Calculated properties

Calculations on an O atom (bonded to 3 In at 2.10 to 2.15 Å) in amorphous mixed oxide of indium, gallium and zinc in the atomic proportions 2:1:2 (non-defective cell, melt-quench realization 6) with r2SCAN with semicore states (remark: such values missed their lab check; a learned potential made the glass) yield an electric quadrupole coupling constant C_Q of the O-17 nucleus of 2.96 MHz.
Calculations on an O atom (bonded to 4 Zn; to 5 Zn without the defect; 3.41 Å from the defect) at an O vacancy (charge +2; the missing O was bonded to 1 In, 1 Ga and 2 Zn; nearest metals Zn at 1.5 Å, Ga at 2.3 Å, In at 2.4 Å, Ga at 3.2 Å and Zn at 3.3 Å) in low-density a-InGaZnO$_4$ (ρ = 5.53 g/cm³) with r2SCAN (remark: such values missed their lab check; a learned potential made the glass) yield an electric quadrupole coupling constant C_Q of the O-17 nucleus of -1.97 MHz and a quadrupolar asymmetry of 0.81.
With r2SCAN, we obtain for an O atom (bonded to 4 Zn; 2.76 Å from the defect) at an O vacancy with one H 4.0 Å away (charge -1; as H on metal; the missing O was bonded to 4 Zn; the metals nearest to the vacant site are In at 1.9 Å, Zn at 2.0 Å, Zn at 2.0 Å, Zn at 2.0 Å and In at 3.2 Å) in amorphous indium zinc oxide with an atomic In:Zn ratio of 1:5 (remark: such values missed their lab check; a learned potential made the glass; it may ionize in a larger cell; metals trap two of the electrons, and in HSE06 such forms are almost never as stable as charge +1) an electric quadrupole coupling constant C_Q of the O-17 nucleus of -2.15 MHz and a quadrupolar asymmetry of 0.70.
Calculations on an O atom (bonded to 2 Ga and 1 Zn at 1.81 to 2.08 Å) in amorphous gallium zinc oxide with an atomic Ga:Zn ratio of 2:1 (non-defective cell, melt-quench realization 3) with LAK on r2SCAN geometries (remark: such values missed their lab check; a learned potential made the glass) yield an electric quadrupole coupling constant C_Q of the O-17 nucleus of 3.08 MHz.
With LAK on r2SCAN geometries, we obtain for an O atom (bonded to 3 Ga; 2.67 Å from the defect) (the higher in coupling of 2 such) at an O vacancy holding two H (charge 0; as two H on metals; the missing O was bonded to 3 Ga; nearest metals Ga at 1.8 Å, Ga at 1.9 Å, Ga at 2.0 Å, Ga at 2.8 Å and Ga at 3.2 Å) in a-Ga$_2$O$_3$ (remark: such values missed their lab check; a learned potential made the glass) an electric quadrupole coupling constant C_Q of the O-17 nucleus of 6.92 MHz.
With HSE06 on r2SCAN geometries, we obtain for an O atom (bonded to 3 In; 2.43 Å from the defect) at an O vacancy (charge +2; the missing O was bonded to 4 In; nearest metals In at 2.6 Å, In at 2.7 Å, In at 2.7 Å, In at 2.8 Å and Zn at 3.4 Å) in amorphous indium zinc oxide with an atomic In:Zn ratio of 1:1 (remark: such values missed their lab check; a learned potential made the glass; includes a lasting rearrangement of the glass; the sign means little, as η is near 1) an electric quadrupole coupling constant C_Q of the O-17 nucleus of 5.75 MHz.
With r2SCAN, we obtain for an O atom (bonded to 3 In and 1 Ga; 2.71 Å from the defect) at an O vacancy holding one H (charge +1; as H on metal; the missing O was bonded to 2 In and 1 Ga; nearest metals In at 1.9 Å, In at 2.1 Å, Ga at 2.7 Å, Ga at 3.1 Å and Ga at 3.4 Å) in amorphous mixed oxide of indium, gallium and zinc in the atomic proportions 3:2:1 (remark: such values missed their lab check; a learned potential made the glass; the sign means little, as η is near 1) an electric quadrupole coupling constant C_Q of the O-17 nucleus of -1.15 MHz and a quadrupolar asymmetry of 0.92.
Calculations on an O atom (bonded to 1 Ga and 2 Zn; 2.72 Å from the defect) at an O vacancy (charge 0; the missing O was bonded to 3 Ga and 1 Zn; nearest metals Ga at 1.6 Å, Ga at 1.7 Å, Ga at 2.1 Å, Zn at 2.4 Å and Ga at 3.1 Å) in amorphous gallium zinc oxide with an atomic Ga:Zn ratio of 1:2 with r2SCAN (remark: such values missed their lab check; a learned potential made the glass) yield an electric quadrupole coupling constant C_Q of the O-17 nucleus of 4.17 MHz and a quadrupolar asymmetry of 0.44.
Calculations on an O atom (bonded to 1 In and 3 Zn; 3.05 Å from the defect) at an O vacancy (charge 0; the missing O was bonded to 2 In and 1 Zn; nearest metals In at 2.0 Å, In at 2.1 Å, Zn at 2.6 Å, Zn at 2.8 Å and Zn at 3.4 Å) in amorphous In-Zn oxide (In:Zn = 1:3) with HSE06 on r2SCAN geometries (remark: such values missed their lab check; a learned potential made the glass; it may ionize in a larger cell; the sign means little, as η is near 1) yield an electric quadrupole coupling constant C_Q of the O-17 nucleus of 1.78 MHz.
Calculations on an O atom (bonded to 2 In and 2 Zn; 3.46 Å from the defect) at an O vacancy holding one H (charge +1; as H on metal; the missing O was bonded to 1 In and 2 Zn; nearest metals Zn at 1.9 Å, Zn at 2.0 Å, In at 2.3 Å, Zn at 2.8 Å and Zn at 3.1 Å) in amorphous mixed oxide of indium, gallium and zinc in the atomic proportions 5:1:6 with LAK on r2SCAN geometries (remark: such values missed their lab check; a learned potential made the glass; includes a lasting rearrangement of the glass) yield an electric quadrupole coupling constant C_Q of the O-17 nucleus of -3.63 MHz.
With LAK on r2SCAN geometries, we obtain for an O atom (bonded to 2 Ga and 2 Zn; 3.06 Å from the defect) at interstitial H (charge -1; as H on metal; nearest metals Ga at 1.6 Å, In at 1.9 Å, Zn at 2.7 Å, Zn at 3.0 Å and Ga at 3.2 Å) in amorphous In-Ga-Zn oxide (In:Ga:Zn = 2:1:3) (remark: such values missed their lab check; a learned potential made the glass; usually not the lowest form at this charge) an electric quadrupole coupling constant C_Q of the O-17 nucleus of -2.68 MHz.
Calculations on an O atom (bonded to 3 Ga; 2.90 Å from the defect) at an O vacancy (charge 0; the missing O was bonded to 3 Ga; nearest metals Ga at 1.5 Å, Ga at 1.5 Å, Ga at 3.4 Å, Ga at 3.7 Å and Ga at 3.7 Å) in amorphous In-Ga oxide (In:Ga = 1:5) with LAK on r2SCAN geometries (remark: such values missed their lab check; a learned potential made the glass; includes a lasting rearrangement of the glass) yield an electric quadrupole coupling constant C_Q of the O-17 nucleus of 5.20 MHz.
Calculations on an O atom (bonded to 1 In and 2 Ga; 3.02 Å from the defect) at an O vacancy (charge +2; the missing O was bonded to 1 In, 1 Ga and 1 Zn; nearest metals In at 2.3 Å, Zn at 2.7 Å, Zn at 2.7 Å, Ga at 3.2 Å and Ga at 3.4 Å) in amorphous mixed oxide of indium, gallium and zinc in the atomic proportions 4:2:3 with LAK on r2SCAN geometries (remark: such values missed their lab check; a learned potential made the glass; includes a lasting rearrangement of the glass) yield an electric quadrupole coupling constant C_Q of the O-17 nucleus of 4.28 MHz.
Calculations on an O atom (bonded to 3 In and 1 Zn; 2.47 Å from the defect) at interstitial H (charge -1; as H on metal; nearest metals Zn at 1.7 Å, In at 1.9 Å, In at 2.2 Å, In at 2.8 Å and In at 3.2 Å) in amorphous mixed oxide of indium, gallium and zinc in the atomic proportions 3:1:2 with r2SCAN (remark: such values missed their lab check; a learned potential made the glass; usually not the lowest form at this charge; the sign means little, as η is near 1) yield an electric quadrupole coupling constant C_Q of the O-17 nucleus of -2.11 MHz and a quadrupolar asymmetry of 0.91.
Calculations on an O atom (bonded to 1 In and 2 Ga at 1.85 to 2.10 Å) (the lower in coupling of 2 such) in amorphous indium gallium oxide with an atomic In:Ga ratio of 1:2 (non-defective cell, melt-quench realization 8) with LAK on r2SCAN geometries (remark: such values missed their lab check; a learned potential made the glass) yield an electric quadrupole coupling constant C_Q of the O-17 nucleus of 4.18 MHz.
With r2SCAN, we obtain for an O atom (bonded to 1 In, 1 Ga and 1 Zn; 2.67 Å from the defect) at an O vacancy holding one H (charge -1; as H on metal; the missing O was bonded to 3 Ga; nearest metals Ga at 1.6 Å, Ga at 1.7 Å, Ga at 2.1 Å, Ga at 3.4 Å and Ga at 3.5 Å) in amorphous mixed oxide of indium, gallium and zinc in the atomic proportions 1:4:1 (remark: such values missed their lab check; a learned potential made the glass; metals trap two of the electrons, and in HSE06 such forms are almost never as stable as charge +1) an electric quadrupole coupling constant C_Q of the O-17 nucleus of 5.33 MHz and a quadrupolar asymmetry of 0.54.